Simulation summary

orthorhombic Sn4Rh2La (Pnma, No. 62) by r2SCAN meta-GGA -> single-crystal elastic constant C11 149 GPa, single-crystal elastic constant C12 68.0 GPa, single-crystal elastic constant C13 58.2 GPa, single-crystal elastic constant C22 183 GPa, single-crystal elastic constant C23 93.2 GPa, single-crystal elastic constant C33 143 GPa
orthorhombic ZnFe14Ge (Cmmm, No. 65) by r2SCAN meta-GGA -> average atomic basin volume of iron from Bader analysis 11.7 Å³, average atomic basin volume of zinc from Bader analysis 12.0 Å³, average atomic basin volume of germanium from Bader analysis 14.9 Å³
triclinic CuAl(SO4)2Cl·14H2O (P-1, No. 2) by r2SCAN+rVV10 -> shear modulus 10.4 GPa, modulus of elasticity 28.3 GPa, Poisson's ratio ν 0.36, mass per unit volume 1.90 g/cm3, hydrostatic bulk modulus 32.6 GPa, universal anisotropic index 0.63; vs measured: density = 1.82 g/cm³ (aubertite)
cubic Pu3SrCs4O12 (Im-3m, No. 229) by r2SCAN meta-GGA -> NN Pu–O separation 1.89 Å, NN Sr–O separation 2.53 Å, NN Cs–O separation 3.13 Å
rhombohedral MgNa2P2O7 (R32, No. 155) by r2SCAN meta-GGA -> volume per atom 13.3 A^3/atom
orthorhombic CoCa2B10 (Pbam, No. 55) by r2SCAN meta-GGA -> ΔEf -0.43 eV per atom
rhombohedral Al3LaGe3 (R-3, No. 148) by r2SCAN meta-GGA -> reflectance dip wavelength 630 nm, reflectance at the dip minimum 45 %
Y6O5F8 (C222) by r2SCAN shifted to the HSE06 gap -> index of refraction along a at a wavelength of 589 nm 1.74, index of refraction along b at a wavelength of 589 nm 1.72, refractive index along the c axis at 589 nm 1.70
triclinic C10H12N2O3S (P-1, No. 2) by r2SCAN+rVV10 -> average Bader charge of C 0.20 e, average Bader charge of H 0.10 e, average Bader charge of O -0.72 e, average Bader charge of N -0.50 e, average Bader charge of S 0.01 e
Y3PoI7 (P3m1) by r2SCAN+rVV10 -> ΔEf -1.57 eV per atom
tetragonal ZnRh8 (I4/mmm, No. 139) by r2SCAN meta-GGA -> electric field gradient Vzz at Zn 0.14 ×10²¹ V/m², Zn quadrupolar asymmetry parameter ηQ 0.00, unsigned quadrupole coupling constant (QCC) of Zn 0.416 MHz, highest zero-field quadrupole resonance frequency of the Zn nuclei 0.125 MHz
monoclinic In2RhCa8 (C2/m, No. 12) by r2SCAN meta-GGA -> Re(ε) at 633 nm -5.7, imaginary part of the dielectric constant at a wavelength of 633 nm 14